We ran r2SCAN meta-GGA on an O atom (bonded to 2 In and 1 Ga; 2.90 Å from the defect) at an O vacancy holding one H (charge +1; as H on metal; the missing O was bonded to 1 In and 2 Ga; nearest metals Ga at 1.9 Å, In at 2.3 Å, Ga at 2.8 Å, In at 3.5 Å and In at 3.6 Å) in amorphous In-Ga oxide (In:Ga = 1:1) (remark: such values missed their lab check; a learned potential made the glass) and found that its electric quadrupole coupling constant C_Q of the O-17 nucleus is 3.05 MHz and its EFG asymmetry parameter η is 0.47.

When In on Ge's site next to P on Ge's site in diamond-cubic Ge (space group Fd-3m) (at the measured lattice, charge 0) is calculated with r2SCAN meta-GGA (remark: such values missed their lab check; one k-point can split like atoms by about 0.3 eV), the Ge 2p ΔBE (initial state, defective minus perfect crystal, 3-atom average at 3.0 Å from the defect center) is 0.39 eV, the Ge 2p ΔBE (initial state, defective minus perfect crystal, 3-atom average at 3.2 Å from the defect center) is -0.43 eV, the Ge 2p ΔBE (initial state, defective minus perfect crystal, 5-atom average at 4.1 Å from the defect center) is 0.10 eV and the Ge 2p ΔBE (initial state, defective minus perfect crystal, 3-atom average at 5.0 Å from the defect center) is 0.06 eV.

We ran RPBE on r2SCAN geometries on Rh migration by the interstitial mechanism in WSi2 (space group I4/mmm) (remark: not checked against measurements; may not be converged with the cell's size) and found that its dissolution energy of Rh at the rate-limiting saddle point (reference: bulk rhodium) is 6.89 eV.

We ran HSE06 on r2SCAN+rVV10 geometries on 2H-MoS2 (P63/mmc) with O on 2.08% of the S sites (7.7×10²⁰ cm⁻³) (bulk layered crystal, periodic array of neutral dopants, at the undoped r2SCAN+rVV10 lattice, no spin-orbit coupling) (remark: not checked against measurements) and found that its impurity scattering potential for electrons (rms matrix element times cell volume) at q = 1.32 Å⁻¹ and 0.00 eV from the conduction band edge is 42 eV Å³.

When Ir on the Zn site in MgZnO2 (space group Pmc21) (ordered alloy, elemental reference states for all atomic chemical potentials) is calculated with HSE06 hybrid DFT (remark: a hybrid suits this metal reservoir poorly; not checked against measurements), the energy of formation for net charge -1 with the electron chemical potential at the VBM is 9.33 eV.

We ran r2SCAN meta-GGA on an In atom (bonded to 6 O; 3.81 Å from the defect) at interstitial H (charge -1; as H on metal; nearest metals In at 1.9 Å, In at 1.9 Å, In at 3.1 Å, In at 3.3 Å and Zn at 3.4 Å) in amorphous In-Zn oxide (In:Zn = 5:1) (remark: such values missed their lab check, which had only other elements; a learned potential made the glass; usually not the lowest form at this charge) and found that its C_Q(¹¹⁵In) is 218 MHz and its EFG asymmetry parameter η is 0.14.

We ran harmonic transition-state theory on r2SCAN+rVV10//rev-vdW-DF2 on the reaction Al(dmap)I2* → Al(dmap)I* + I* on Al-terminated NiAl(100) (dmap: 1-dimethylamino-2-propoxide) (remark: the same calculation in rev-vdW-DF2 missed its lab check on barriers; no saddle, as the path falls straight to the products) and found that its log10 kf(200 °C) in s⁻¹ is 12.0, its log10 kf(300 °C) in s⁻¹ is 12.1, its log10 kf(400 °C) in s⁻¹ is 12.2, its log10(k_rev/s⁻¹) at 300 °C, per site at unit coverages is 8.7 and its log10 of the reaction probability per incident gas molecule at 300 °C is 0.0.

We ran HSE06 on r2SCAN geometries on an O atom (bonded to 1 In, 1 Ga and 1 Zn; to 2 In, 1 Ga and 1 Zn without the defect; 2.24 Å from the defect) at an O vacancy (charge +2; the missing O was bonded to 1 In, 1 Ga and 2 Zn; nearest metals Zn at 1.9 Å, Ga at 2.2 Å, In at 2.6 Å, Zn at 2.7 Å and Zn at 3.0 Å) in reduced-density amorphous InGaZnO4 (ρ = 4.75 g cm⁻³) (remark: such values missed their lab check; a learned potential made the glass; includes a lasting rearrangement of the glass) and found that its electric quadrupole coupling constant C_Q of the O-17 nucleus is 5.34 MHz.